According to r²SCAN, BaAlH<sub>4</sub>I (space group C2/m, no. 12) has an electron band mass of 0.66 mₑ. According to r²SCAN, HfZrNiAs (space group P2<sub>1</sub>/m, no. 11) has a calculated bandgap energy of 0.00 eV. At the r2SCAN shifted to the HSE06 gap level, K<sub>3</sub>LiHf<sub>2</sub>S<sub>6</sub> (space group C2/m, no. 12) shows a refractive index extrapolated to infinite wavelength of 2.28, an ε<sub>inf</sub> of 5.22, a real part of the complex refractive index at 589 nm of 2.43, a static electronic birefringence of 0.127, a Δn(589 nm) of 0.180 and an Abbe number of 11. According to r²SCAN, YFeBN (space group P4/nmm) has a mean ε2 over 800–2500 nm (interband only, no Drude term) of 15. At the r²SCAN level, Co<sub>2</sub>AsTe (space group P-6m2, no. 187) shows a shortest Co–Co bond length of 2.36 Å, a Co–As nearest-neighbor distance of 2.53 Å and a Co–Te nearest-neighbor distance of 2.62 Å. At the r2SCAN+rVV10 level, RbAlP<sub>2</sub>Se<sub>7</sub> (space group C2, no. 5) shows an electron band mass of 0.64 mₑ. At the r²SCAN level, EuZnOSe (space group P6<sub>3</sub>mc, no. 186) shows a heat of formation of -1.99 eV/atom. At the r²SCAN level, HfNiAl<sub>2</sub> (space group P4/mmm, no. 123) shows a Fermi-level DOS including spin-orbit effects of 0.38 per eV per atom and a spin-orbit-corrected cohesive energy E<sub>coh</sub> of 4.99 eV/atom. According to r²SCAN, Mn<sub>5</sub>Co<sub>6</sub>Si (space group Immm, no. 71) has an ω<sub>p</sub> of 2.57 eV, a Fermi velocity v<sub>F</sub> (rms) of 2.36 ×10⁵ m/s, a bulk resistivity × electron mean free path of 20.0 ×10⁻¹⁶ Ω m², a lowest free-carrier plasma energy of 2.47 eV, a max. plasma freq. of 2.65 eV and a ρλ product along the best axis of 18.8 ×10⁻¹⁶ Ω m². According to r2SCAN+U+rVV10, Cl4HV (space group C2/c) has a ⟨q<sub>Bader</sub>⟩(V) of 1.77 e, a ⟨q<sub>Bader</sub>⟩(H) of 0.43 e and a ⟨q<sub>Bader</sub>⟩(Cl) of -0.55 e. At the r2SCAN+rVV10 level, Ba<sub>2</sub>Zn<sub>2</sub>As<sub>3</sub> (space group C2/m, no. 12) shows an E_above_hull of 22 meV/atom, a cohesive energy E<sub>c</sub> of 3.39 eV/atom and a D<sub>calc</sub> of 5.71 g/cm^3. According to r²SCAN, MgHfPt<sub>4</sub>Si<sub>2</sub> (space group Amm2, no. 38) has an electronic density of states at the Fermi level N(E<sub>F</sub>) of 0.22 per eV per atom. At the r²SCAN level, Y<sub>2</sub>Mg<sub>2</sub>Fe (space group I4/mmm, no. 139) shows a (ρλ)_max (worst transport axis) of 23.1 ×10⁻¹⁶ Ω m². At the r2SCAN shifted to the HSE06 gap level, NaAlP (space group C2/m, no. 12) shows a calculated absorption onset energy minus bandgap of 1.18 eV, a lowest photon energy with direct absorption coefficient α<sub>dir</sub> ≥ 10 μm⁻¹ of 2.62 eV, a direct absorption coefficient at 589 nm of 0.83 per μm and an ideal solar cell efficiency for a 0.5 μm thick absorber with direct absorption only of 7.3 %. At the HSE06 level, LaSc<sub>4</sub>S<sub>6</sub> (space group Cmcm, no. 63) shows a calculated bandgap energy of 0.00 eV. According to r2SCAN+rVV10, C4H8N6O2 (space group P21/c) has an electron density-of-states effective mass of 10 mₑ, an electron effective density of states (Nc) at 300 K of 8.2e+20 per cm³, a gap to the next-higher conduction band of 0.00 eV, a valence-band hole effective mass of 4.8 mₑ, a density-of-states mass m<sub>d</sub>* for holes of 6.4 mₑ and a N<sub>v</sub> at 300 K of 4e+20 per cm³.